At the HSE06 on r2SCAN geometries level, an In atom (neighbours O at 2.11, 2.17, 2.18 and 2.27 Å; H at 1.81 Å; nearest metal Zn at 3.00 Å; 1.81 Å from the defect) at an O vacancy holding two H (charge 0; as two H on metals; the missing O was bonded to 4 In; nearest metals In at 2.1 Å, In at 2.3 Å, In at 2.3 Å, In at 2.5 Å and Zn at 3.5 Å) in amorphous InGaZnO4 of low density (5.53 g/cm³) (remark: such values missed their lab check, which had only other elements; a learned potential made the glass; the structure isn't a minimum in HSE06) shows a quadrupole coupling C_Q of ¹¹⁵In of 111 MHz and a field-gradient asymmetry η of 0.82.